First-principles data

| Formula | Space group | System | Functional | Remark | Result |
|---|---|---|---|---|---|
| RuCo2Pt4Ni | P2/m | - | r2SCAN | - | magnetic moment 0.85 μB per atom |
| BeCdHgSe₃ | Cm | - | PBEsol | - | volume 24.0 Å³ per atom |
| Mn₃Ge | Pm3̄m | - | PET-OMat-S (machine-learned potential) | - | volume 12.2 Å³ per atom |
| HfZr3S6Se2 | P3m1 | - | rev-vdW-DF2 | - | formation energy -1.62 eV per atom |
| Ru₃Rh₄Co | Amm2 | - | SevenNet-l3i5 (machine-learned potential) | without LO-TO splitting | highest zone-center phonon 225 cm⁻¹ |
| NiPd₂Fe | P4/mmm | biaxial ε_∥ = +1%, (001) plane | EAM (force field) | - | volume 13.3 Å³ per atom |
| Ta₇Cu₆ | R3̄m | - | PET-OMat-S (machine-learned potential) | - | bulk modulus 181 GPa |
| LaPd3Ni2 | P6/mmm | - | LDA | doubtful: it includes the strain energy of another functional's geometry | formation energy -0.40 eV per atom |